r²SCAN gives the (20-23) surface of MoTc2C2 (space group P63/mmc) a surface energy of 3.3 J/m2.